Simulation summary

HISS run on Sr2FeO3(001) surface (Immm), slab thickness = 12.4 Å (remark: doubtful) finished: computed band-gap energy = 1.94 eV